A C atom (in C6H17N2OZr; bonded to 3 H and N; one of 2 alike) of the adsorbed product of the step O-Zr(NEtMe)3* + H2O → O-Zr(NEtMe)2(OH)* + HNEtMe (earlier: Zr(NEtMe)4 binds at O-H and loses NEtMe as HNEtMe) on hydroxylated h-La2O3(0001) with 10.0 OH nm⁻² (0.83 nm⁻² coverage) was studied in r2SCAN ΔSCF on r2SCAN+rVV10 geometries (remark: its lab check passed, but had no case like this; one of several forms of this termination; the surface is metastable, as it has a lower form; the product may have lower forms; a little less sure, as it converged slowly), where its core-level C 1s binding energy (from the vacuum level of the adsorbate-free surface, calibrated to one measured line) equals 289.25 eV. Within r²SCAN, cubic scandium nitride (ScN) (Fm-3m) (sheared along [11-2] on (111), cell otherwise free to relax) (remark: past the first instability in r2SCAN) is found to have a distance between the Sc-N neighbours that the load stretches most (at 52.5% shear strain) of 2.789 Å. HfO2:Si,Ti (6.25 and 6.25 cat%, respectively) in the monoclinic P21/c phase (stress-free, Hf28Si2Ti2O64 SQS supercell, one configuration) was studied in HSE06 on r2SCAN+rVV10 geometries (remark: not checked against measurements; the polar phase is strongly distorted; a more distorted form of the stress-free monoclinic phase is lower), where its highest filled level relative to the polar Pca21 phase's (aligned at the anions) equals 0.08 eV and its lowest empty level relative to the polar Pca21 phase's (aligned at the anions) equals 0.04 eV. the reaction Ir(acac)3* → Ir(acac)2* + acac* on Ir(211) precovered with 5.5 H per nm² (1.82 nm² cell, acac: acetylacetonate) was studied in harmonic transition-state theory on r2SCAN+rVV10//rev-vdW-DF2 (remark: the same calculation in rev-vdW-DF2 missed its lab check on clean surfaces' barriers; DFT didn't follow the whole path; may be too fast, as any rise to the separated fragments isn't counted), where its log10 of the forward rate constant in s⁻¹ (200 °C) equals 1.6, its log10 of the forward rate constant in s⁻¹ (300 °C) equals 3.9 and its log10 of the forward rate constant in s⁻¹ (400 °C) equals 5.5. Within GGA-PBEsol, perovskite SrZrO3 with 1 Zr replaced by Nb and 1 O by N in a supercell of 8 formula units (stress-free P1 cell, most stable ordering found, pseudocubic frame with a ≤ b ≤ c) (remark: the same calculation in r2SCAN+rVV10 missed its lab check; the cell is polar, so this may be a frozen ferroelectric's response) is found to have a soft-mode frequency along a of 113 cm-1, a soft-mode frequency along b of 193 cm-1, a soft-mode frequency along c of 206 cm-1, a soft-mode share of the ionic permittivity along a of 0.18, a soft-mode share of the ionic permittivity along b of 0.14 and a soft-mode share of the ionic permittivity along c of 0.11. Within harmonic transition-state theory on RPBE//rev-vdW-DF2, the reaction Al(C2H5)2Cl* → Al(C2H5)2* + Cl* on Al-terminated D023-ZrAl3(110) (remark: a reactant or product has no intact minimum) is found to have a log10 of the forward rate constant in s⁻¹ (200 °C) of 11.7, a log10 of the forward rate constant in s⁻¹ (300 °C) of 11.9, a log10 of the forward rate constant in s⁻¹ (400 °C) of 12.0 and a log10 of the reaction probability per collision from the gas (300 °C) of -2.0. The band of the antisymmetric Si-N stretch of N bonded to Hf and two Si (one mode per cell) at the reacting site after the step N-H* + HfBr4 → N-HfBr3* + HBr on β-Si3N4(0001) with 6.0 NH2 and 6.0 NH per nm² (1.5 nm² cell) was studied in GGA-PBEsol (remark: the product may have lower forms), where its mean length of the stretching bonds equals 1.707 Å. An O atom (bonded to 1 In, 1 Ga and 1 Zn; 3.76 Å from the defect) at interstitial H (charge +1; as a hydroxyl; nearest metals Zn at 2.4 Å, In at 2.7 Å, In at 2.7 Å, Zn at 2.9 Å and Zn at 3.0 Å) in amorphous indium gallium zinc oxide with an atomic ratio of In:Ga:Zn = 2:1:3 was studied in HSE06 on r2SCAN geometries (remark: such values missed their lab check; a learned potential made the glass), where its quadrupole coupling C_Q of ¹⁷O equals 5.35 MHz. Within DLPNO-CCSD(T)/CBS//B3LYP-D4 plus ωB97M-V/SMD solvation, the Si(OH)3-NHSiH3 + HF reaction in water (Si–N bond breaking, silicon nitride cluster model) (associative path, 1 extra explicit water, 1 M etchant) (remark: this method missed its lab check) is found to have a Gibbs energy of the reactant complex relative to the separated reactants (25 °C) of 25.7 kJ/mol, a Gibbs energy of the first transition state relative to the separated reactants (Si-F forms, 25 °C) of 70.2 kJ/mol, a Gibbs energy of the intermediate relative to the separated reactants (adduct, 25 °C) of -16.3 kJ/mol, a Gibbs energy of the second transition state relative to the separated reactants (Si-N breaks, 25 °C) of -11.9 kJ/mol and a Gibbs energy of the product complex relative to the separated reactants (25 °C) of -37.1 kJ/mol. Within r2SCAN ΔSCF, an O atom (neighbours Ga at 1.98 Å (which has 5 O), In at 2.11 Å (6 O), In at 2.16 Å (6 O), In at 2.19 Å (6 O)) in amorphous In-Ga oxide (In:Ga = 2:1) (defect-free, quenched sample 5) (remark: not checked against measurements; a learned potential made the glass) is found to have a core-level O 1s binding-energy shift (relative to its element's mean in the defect-free film) of 0.10 eV. Within rev-vdW-DF2//r2SCAN+rVV10, the reaction 1/2 F2(g) → F(surface) on initially clean ZrN(100) after adsorption of 4.8 F atoms per nm² (0.84 nm² surface cell) (remark: not checked against measurements) is found to have a mean reaction energy (from zero up to this coverage) of -4.81 eV and a mean reaction energy (from 2.4 per nm² up to this coverage) of -4.73 eV. Within optB88-vdW//rev-vdW-DF2, CCCHCCC* dissociation to CCHCC* and C2* on Al–Ir-terminated IrAl(110) with an adlayer of 15.6 Al atoms nm⁻² (surface cell area 1.02 nm²) (remark: the same calculation in rev-vdW-DF2 missed its lab check on clean surfaces' barriers; the surface itself rearranges; an adsorbed state may be short-lived; the barrier may be too high, as the path starts above the reactants' lowest state) is found to have an activation barrier from the adsorbed reactant of 2.05 eV and a reverse activation barrier from the separately adsorbed products of 1.49 eV. Within RPBE, interstitial H diffusion along the (101) twin boundary in MnP-type NiSi (remark: not checked against measurements; some host atoms leave their sites in the lowest form) is found to have a segregation energy from the same defect in bulk NiSi (negative if bound) of -0.68 eV. Within r2SCAN ΔSCF on r2SCAN+rVV10 geometries, a surface As atom (bonded to H and 3 Ga; 0.3 Å below the adsorbate-free surface's top heavy atom) beside the adsorbed product of the step NH3 → NH2* + H* (NH3 dissociates at a bond to H) on clean (110) surface of GaAs (0.74 nm⁻² coverage) (remark: its lab check passed, but had no case like this; its calibration, in a metal, may not carry over; the product may have lower forms) is found to have a core-level As 3d5/2 binding energy (from the vacuum level of the adsorbate-free surface, calibrated to one measured line) of 46.30 eV. the gas-phase dissociation PtCpMe3 → PtMe3 + Cp was studied in r2SCAN-D4//ωB97X-D3(BJ) (remark: not checked against measurements), where its bond dissociation energy at 0 K equals 3.00 eV. gallium on the arsenic site near the Al2O3/GaAs(001) interface (As-terminated GaAs) (6.5 Å into the GaAs from interface 2, the lower As-terminated (001) face of GaAs against Al2O3, at a site bonded to 4 Ga) was studied in HSE (remark: one site in one model; not converged with the cell's size; this method missed its lab check), where its effective correlation energy U (charge 0) equals 0.50 eV and its effective correlation energy U (charge -1) equals 0.34 eV. Within HSE06 on r2SCAN+rVV10 geometries, Sr-substituted Pbca Hf0.5Zr0.5O2 (antipolar orthorhombic), Sr/(all cations) = 6.25%, compensating O vacancy site fraction = 3.12% (in-plane cell vectors of the polar phase's (111) plane scaled by 0% biaxial strain, own orientation of lowest energy, one special quasi-random Hf15Zr15Sr2O62 cell) (remark: not checked against measurements) is found to have an energy relative to the polar Pca21 film of -16.9 meV per formula unit. Within DD-RSH-CAM, a P-on-O substitution (PO) in cubic Sc2O3 (remark: a further charge may be stable; this method missed its lab check) is found to have a highest stable charge of 7 e. the reaction SiH2I2* → SiHI2* + H* on Si-terminated tetragonal WSi2(112) precovered with 6.4 CH per nm² (1.24 nm² cell) was studied in harmonic transition-state theory on RPBE//rev-vdW-DF2 (remark: the surface itself rearranges; the layer rearranges into a higher form than its reference, and a lower one may exist; any barrier to entering the layer is left out; the saddle is mainly another motion than the bond's breaking), where its log10 of the reaction probability per collision from the gas (300 °C, if the layer doesn't block it) equals -13.7. An O atom (of a hydroxyl; neighbours Zn at 2.05 Å (which has 4 O), In at 2.13 Å (6 O), In at 2.26 Å (5 O); H at 0.983 Å; 0.98 Å from the defect) at interstitial H (charge -1; as a hydroxyl; nearest metals In at 2.4 Å, In at 2.5 Å, Zn at 2.6 Å, In at 2.7 Å and In at 2.8 Å) in amorphous InZnO_x (In/Zn = 2/1) was studied in LAK ΔSCF on r2SCAN geometries (remark: a learned potential made the glass; it may ionize in a larger cell; metals trap two of the electrons, and in HSE06 such forms are almost never as stable as charge +1; includes a lasting rearrangement of the glass; without the cell's charged background, about 0.2 eV higher per unit of positive charge), where its core-level O 1s binding-energy shift (relative to its element's mean in the defect-free film) equals 1.37 eV. Within r²SCAN, an In atom (bonded to 5 O; 3.64 Å from the defect) at an O vacancy holding one H (charge +1; as H on metal; the missing O was bonded to 3 In and 1 Zn; nearest metals In at 2.0 Å, In at 2.3 Å, Zn at 2.6 Å, In at 2.7 Å and In at 3.6 Å) in amorphous InZnO_x (In/Zn = 1/3) (remark: such values missed their lab check, which had only other elements; a learned potential made the glass) is found to have a quadrupole coupling C_Q of ¹¹⁵In of 311 MHz and a field-gradient asymmetry η of 0.75. An isolated 3.92 nm thick (0001) slab of trigonal tantalum nitride (Ta2N) (P-3m1) (slab of 24 atomic planes cleaved to leave Ta 1.26 Å above the underlying N plane on each face, conduction along [11-20] at 300 K) was studied in PBEsol on rescaled r2SCAN geometries (remark: not checked against measurements), where its ballistic conductance per width equals 26.4 G₀/nm, its ballistic conductance per cross-sectional area equals 0.525 ×10¹⁵ S/m², its ratio to the bulk's ballistic conductance per area equals 0.758 and its ratio to the bulk's conductivity (at the same constant relaxation time) equals 0.608. silicon-doped wurtzite Zn0.67Mg0.33O (2.08% of the cation sites) with 2.08% compensating cation vacancies (stress-free, Zn30Mg16SiO48 SQS supercell, one configuration) was studied in GGA-PBEsol (remark: not checked against measurements), where its static permittivity perpendicular to c (at fixed strain) equals 8.39 and its static permittivity along c (at fixed strain) equals 9.40. The reaction Si-N + H2 → Si-H + H-N of one molecule with one Si-N bond in hydrogenated amorphous silicon carbonitride (SiCN:H) with 21% H (modelled as Si46N32C26H28) (at the bond with the lowest transition state found) was studied in r2SCAN+rVV10 (remark: barely checked against measurements; the glass is a bond-switching model; this glass's gap and easiest reactions may be those of defects; probably about 0.2 eV too low, to judge by coupled cluster on molecules), where its activation barrier (from the molecule's lowest state beside the bond) equals 0.75 eV.